First-principles data

Compound	Case	Method	Remark	Result
gas-phase reaction CH3CH2C(O)CHCHCCH → CHCCHCHCO + C2H5	-	r2SCAN+rVV10//PBE0-D3(BJ)	-	reaction enthalpy Δ$_{r}$H at T = 298 K 277.0 kJ/mol
the reaction SiH2* → SiH* + H* on Ir(111)	-	optB88-vdW//rev-vdW-DF2	not checked against measurements	ΔE$_{r}$ (each adsorbed species calculated separately) -0.84 eV
reaction of adsorbed H$_{2}$ with adsorbed Cl to form adsorbed HCl and adsorbed H on ruthenium (0001)	-	harmonic transition-state theory on rev-vdW-DF2	this method missed its lab check on barriers; probably too high; only an estimate, as no saddle converged	log10 of the site-normalized forward rate constant in s⁻¹ at unit coverages, 200 °C -1.1; log10 of the site-normalized forward rate constant in s⁻¹ at unit coverages, 300 °C 1.7; log10 of the site-normalized forward rate constant in s⁻¹ at unit coverages, 400 °C 3.6; 300 °C reverse rate constant per site at unit coverages, log10(k/s⁻¹) 12.1
the reaction cyclo[CH2CH2CH2CHCH]* → cyclo[CH2CH2CHCHCH]* + H* on Si-terminated CoSi2(111)	-	RPBE//rev-vdW-DF2	not checked against measurements	ΔE$_{r}$ (each adsorbed species calculated separately) 0.22 eV
Ce-doped monoclinic HfO$_{2}$ (P21/c) with 6.25% of cation sites substituted	Hf$_{30}$Ce$_{2}$O$_{64}$ SQS supercell, one configuration, matched to the polar phase's (001) plane at -3% biaxial strain, own lowest-energy orientation	r2SCAN+rVV10	-	effective number of nearest neighbors of Ce 6.5; average bond length l$_{av}$ of Ce 2.216 Å; effective number of nearest neighbors of Hf 6.6; average bond length l$_{av}$ of Hf 2.101 Å; effective number of nearest neighbors of O 3.4; average bond length l$_{av}$ of O 2.106 Å
In-Ga-Zn oxide (amorphous, 10:1:1 metal atomic ratio)	In atom (bonded to 6 O at 2.06 to 2.43 Å), pristine structure from quench run 1	HSE06 on r2SCAN geometries	such values missed their lab check, which had only other elements; a learned potential made the glass	¹¹⁵In quadrupolar coupling constant C_Q -201 MHz
pristine Mo(110)	tetrakis(dimethylamido)hafnium adsorbed on a full inhibitor layer of pyridine (bound by pyridine → C5H4N* + ½ H2; 4.6 per nm²), 1.54 nm² supercell	transition-state theory on r2SCAN+rVV10	not checked against measurements; with estimated vibrations	decadic logarithm of the molecular desorption rate constant in s⁻¹ at 150 °C 12.1
diffusion of the W self-interstitial along the (114)[1-10] symmetric tilt grain boundary in C11b WSi2	-	DFT-r2SCAN	not checked against measurements; a path might leave an antisite behind	migration barrier along [1-10] 2.38 eV; migration barrier along [22-1] 2.74 eV; minimum migration barrier over directions, relative to the bulk value 0.73 eV; migration barrier in the easiest direction minus the bulk's, plus the segregation energy -5.32 eV
amorphous Si$_{3}$N$_{4}$ with 4.3 NH$_{2}$ and 4.3 NH per 100 Å² of surface	tetrakis(dimethylamido)hafnium adsorbed on a full inhibitor layer of acetic acid (bound by AcOH + NH2* → C2H3O2* + NH3; 4.3 per nm²), 1.16 nm² periodic slab, gas held at 10 Pa	transition-state theory on HSE06-D3(BJ)//r2SCAN+rVV10	not checked against measurements; one patch of a glass that a learned potential made; the slab has a lower form; with estimated vibrations	common logarithm of the fraction of sites occupied by the intact molecule at equilibrium at 250 °C, disregarding reactions -8.1
antiparallel-stacked bilayer PtSe$_{2}$ (AbC CbA)	sites labeled bottom to top, uppercase for anions and lowercase for cations	HSE06-D3(BJ) on r2SCAN+rVV10 geometries	not checked against measurements; sensitive to the layer spacing, which this method didn't relax	relative energy ΔE (reference: AbC AcB stacking) 212.28 meV per unit cell
non-crystalline InGaZnO$_{4}$	O atom (bonded to 3 In and 1 Ga; 3.74 Å from the defect) at interstitial H (charge -1; as a hydroxyl; nearest metals Ga at 2.4 Å, Ga at 2.5 Å, Zn at 2.8 Å, Ga at 2.9 Å and Ga at 3.1 Å)	DFT-r2SCAN	such values missed their lab check; a learned potential made the glass; metals trap two of the electrons, and in HSE06 such forms are almost never as stable as charge +1; the sign means little, as η is near 1	electric quadrupole coupling constant C_Q of the O-17 nucleus -1.82 MHz; EFG tensor asymmetry 0.93
In-Ga-Zn oxide (amorphous, 1:3:6 metal atomic ratio)	In atom (with a share of the trapped electrons; neighbours O at 2.18, 2.25, 2.32 and 2.45 Å; nearest metal Zn at 2.91 Å; 2.85 Å from the defect) at an O vacancy holding one H (charge -1; as H on metal; the missing O was bonded to 1 In, 1 Ga and 2 Zn; nearest metals Ga at 1.9 Å, Zn at 2.0 Å, Zn at 2.3 Å, In at 2.9 Å and Zn at 3.5 Å)	DFT-r2SCAN	a learned potential made the glass; it may ionize in a larger cell; metals trap two of the electrons, and in HSE06 such forms are almost never as stable as charge +1	increase in s-electron count within the atomic sphere relative to the same atom without the defect 0.26
gaseous F2	10 Pa in 100 Pa of N2	unimolecular rate theory on PBE0-D3(BJ)	the same calculation in ωB97M-V missed its lab check on main-group rates	log10 of the upper limit to the total single-step unimolecular decomposition rate in s⁻¹ at 100 °C -12.0; log10 of the upper limit to the total single-step unimolecular decomposition rate in s⁻¹ at 200 °C -8.1; log10 of the upper limit to the total single-step unimolecular decomposition rate in s⁻¹ at 300 °C -5.5; log10 of the upper limit to the total single-step unimolecular decomposition rate in s⁻¹ at 400 °C -3.7; temperature for an upper-limit total one-step unimolecular decomposition rate of 0.01 s⁻¹ 530 °C
an isolated pair of neutral Sc and Mn atoms	lowest electronic state found, head-on collision, by centre-of-mass energy	scalar-relativistic MP2	not checked against measurements	r$_{min}$(E = 100 eV) 0.882 Å; r$_{min}$(E = 300 eV) 0.690 Å; r$_{min}$(E = 1000 eV) 0.4998 Å; r$_{min}$(E = 3000 eV) 0.334 Å
In-Ga-Zn oxide (amorphous, 1:3:2 metal atomic ratio)	In atom (neighbours O at 2.08, 2.13, 2.13, 2.14 and 2.16 Å; nearest metal Ga at 2.97 Å), pristine structure from quench run 7	DFT-r2SCAN	not checked against measurements; a learned potential made the glass	In 1s binding energy shift in the initial-state approximation, relative to the In mean in the pristine film 0.15 eV
gaseous SiMe3(NEt2)	name: (diethylamino)trimethylsilane	binary-encounter-Bethe (BEB) theory on Hartree-Fock orbitals with an ωB97M-V threshold	not checked against measurements	total electron ionization cross section at 8 eV 0.0417 Å²; total electron ionization cross section at 10 eV 0.440 Å²; total electron ionization cross section at 12 eV 0.877 Å²; total electron ionization cross section at 15 eV 2.63 Å²; total electron ionization cross section at 20 eV 8.20 Å²; total electron ionization cross section at 30 eV 16.4 Å²